Computed values

[rev-vdW-DF2] MnPtSe3S (space group Pm): B_0 = 48 GPa
[rev-vdW-DF2] SnPbTe2 (space group #38), two-dimensional crystal, 3 layers: cleavage energy E_cl = 0.47 J/m2
[r²SCAN+SOC] In3PtPd2Ti3 (space group #189): computed band gap = 0.00 eV
[LDA] GaCu2Zr (space group #225), Si incorporated on the Ga sublattice, 1 in 8: density of states within about 0.4 eV of the Fermi energy = 0.313 states/eV per atom
[r2SCAN] K6Pt3Ge2C16N18 (space group P1), far pair (remark: doubtful): computed largest E_g near the Fermi energy = 0.988 eV
[optB86b-vdW+SOC] Pt6Cr2B(111) surface (space group #225), 4.6 Å film (remark: doubtful: it includes the strain energy of another functional's geometry): E_surf = 1.82 J/m2
[r2SCAN] Pd4CoFe(110) surface (space group #123), 7.6 Å film: net magnetic moment μ = 1.15 Bohr magnetons per atom
[HSE06] GaCo4Mn3(100) surface (space group #139), 6.0 Å film: net magnetic moment μ = 2.26 Bohr magnetons per atom
[HSE12s] Ga2LiSc2 (space group #127): computed band gap = 0.00 eV
[r²SCAN+SOC] SrBaF2(11-20) surface (space group #166), 8.8 Å film: E_surf = 0.40 J/m2
[r2SCAN] W3MoC4, (100) film, about 7 Å thick ({11-20} on the underlying hexagonal axes), with V for the outermost Mo: electron work function = 4.57 eV
[r2SCAN] Zr2HfSrN4 (space group #160), Mo incorporated on the Zr sublattice (site 2 of 2), 1 in 8 (remark: doubtful): substitutional energy = 3.16 eV
[HSE06] NiPd3Fe2(100) surface (space group #12), 7.9 Å film: electron work function = 4.14 eV
[rVV10] galena (PbS) (space group Fm-3m), Au substituting for Pb, 1 in 16 (remark: doubtful): substitutional energy = 2.05 eV
[r2SCAN] AlGa2B2P5 (space group #8): V/N = 16.5 Å^3/atom
[HSE06] SnSi7Ge8 (space group P3m1): computed largest E_g near the Fermi energy = 0.745 eV, computed energy of the lowest unoccupied state relative to the highest occupied state = 0.745 eV
[PBEsol] Ti5Co3 (space group P4/mmm): unit-cell parameter a = 2.957 Å, unit-cell edge length c = 12.34 Å
[r²SCAN+D3(BJ)] Ta3TeI7 (space group #186): electron band mass = 0.96 m_e
[PBEsol] BiCuCa (space group #189): V/N = 22.8 Å^3/atom
[MVS] Sr2ScBiO6 (space group R-3) (remark: doubtful): hole effective mass (harmonic mean over directions) = 2.994 m_e
[HSE06] famatinite Cu3SbS4 (space group #121), In incorporated on the Sb sublattice, 1 in 4: substitutional energy = -0.07 eV
[PBEsol] WCo3 (space group Pmmn), (100) surface, 4.0 Å film: density of states within about 0.2 eV of the Fermi energy = 1.065 states/eV per atom, spin polarisation near the Fermi level = -43.34 %, highest spin magnetic moment among all atomic sites = 0.994 Bohr magnetons
[r2SCAN] CoS2O6F2 (space group #147), two-dimensional crystal, 1 layer: electron affinity χ = 4.63 eV
[PBEsol] In3S4 (space group #141), Pt incorporated on the In sublattice (4-fold site), 1 in 12: density of states within about 0.4 eV of the Fermi energy = 0.170 states/eV per atom